1. Fe3NaO5 (Pnnm, No. 58): r²SCAN+U nearest neighbours (Fe–O) 1.84 Å, nearest neighbours (Na–O) 2.41 Å
2. BiSrF5 (Pbcm, No. 57): r²SCAN nearest neighbours (Bi–F) 2.10 Å, nearest neighbours (Sr–F) 2.48 Å
3. La2Rh2Pd (Immm): r²SCAN nearest neighbours (Rh–Pd) 2.75 Å, nearest neighbours (La–Rh) 2.82 Å
4. RhFeSi (P4/nmm, No. 129): r²SCAN nearest neighbours (Rh–Si) 2.34 Å, nearest neighbours (Fe–Si) 2.45 Å
5. SnMnCs2Br6 (Fm-3m, No. 225): r²SCAN+U+rVV10 nearest neighbours (Mn–Br) 2.67 Å, nearest neighbours (Sn–Br) 2.90 Å, nearest neighbours (Cs–Br) 3.94 Å
6. Os2CeSi2 (I4/mmm, No. 139): r²SCAN nearest neighbours (Os–Si) 2.39 Å, nearest neighbours (Ce–Os) 3.22 Å
7. CH3KN2O (Pbca, No. 61): r²SCAN+rVV10 nearest neighbours (N–H) 1.02 Å, nearest neighbours (C–O) 1.29 Å, nearest neighbours (K–O) 2.74 Å
8. GaCo2Y (R-3m, No. 166): r²SCAN nearest neighbours (Co–Ga) 2.40 Å, nearest neighbours (Y–Co) 2.67 Å
9. In2MnBiS6 (P-1, No. 2): r²SCAN nearest neighbours (Mn–S) 2.37 Å, nearest neighbours (In–S) 2.46 Å, nearest neighbours (Bi–S) 2.72 Å
10. C9H24Cl2N2O (P-1): r²SCAN+rVV10 nearest neighbours (H–O) 0.98 Å, nearest neighbours (H–N) 1.04 Å, nearest neighbours (C–H) 1.09 Å, nearest neighbours (H–Cl) 2.03 Å
11. NpRb6O6 (R-3, No. 148): r²SCAN+U nearest neighbours (Np–O) 2.10 Å, nearest neighbours (Rb–O) 2.73 Å
12. CuRhSrGe2 (I-4m2, No. 119): r²SCAN nearest neighbours (Cu–Ge) 2.46 Å, nearest neighbours (Rh–Ge) 2.46 Å, nearest neighbours (Sr–Ge) 3.30 Å
13. MgCoFe2Ti3(PO4)6 (P1): r²SCAN+U nearest neighbours (P–O) 1.49 Å, nearest neighbours (Ti–O) 1.88 Å, nearest neighbours (Co–O) 1.96 Å, nearest neighbours (Fe–O) 2.06 Å, nearest neighbours (Mg–O) 2.11 Å
14. Al2MnCa2Si3O13 (P21/m, No. 11): r²SCAN+U nearest neighbours (Si–O) 1.57 Å, nearest neighbours (Al–O) 1.70 Å, nearest neighbours (Mn–O) 1.87 Å, nearest neighbours (Ca–O) 2.25 Å
15. CoZrSiH (P4/nmm, No. 129): r²SCAN nearest neighbours (Zr–H) 2.14 Å, nearest neighbours (Co–Si) 2.24 Å
16. Co6BP (C2, No. 5): r²SCAN nearest neighbours (Co–B) 2.08 Å, nearest neighbours (Co–P) 2.19 Å
17. Al3ZnPd6 (P21/m, No. 11): r²SCAN nearest neighbours (Pd–Al) 2.49 Å, nearest neighbours (Pd–Zn) 2.52 Å
18. CoMn3B4 (Pm, No. 6): r²SCAN nearest neighbours (B–B) 1.80 Å, nearest neighbours (Co–B) 2.12 Å, nearest neighbours (Mn–B) 2.14 Å
19. Mg2MnMoO6 (P1): r²SCAN+U nearest neighbours (Mo–O) 1.83 Å, nearest neighbours (Mn–O) 1.90 Å, nearest neighbours (Mg–O) 2.00 Å
20. CuPd3O8 (C2/m): r²SCAN+rVV10 nearest neighbours (Cu–O) 1.89 Å, nearest neighbours (Pd–O) 1.99 Å
21. C19H14Cl2N2O (P-1, No. 2): r²SCAN+rVV10 nearest neighbours (C–Cl) 1.73 Å
22. Cu2Pd6Fe (C2/m, No. 12): r²SCAN nearest neighbours (Fe–Pd) 2.56 Å, nearest neighbours (Pd–Cu) 2.61 Å
23. Ga5Ru6Ge (Cmmm, No. 65): r²SCAN nearest neighbours (Ru–Ga) 2.57 Å, nearest neighbours (Ru–Ge) 2.57 Å
24. Pd3Yb2Ge5 (Ibam, No. 72): r²SCAN nearest neighbours (Pd–Ge) 2.41 Å, nearest neighbours (Yb–Ge) 3.03 Å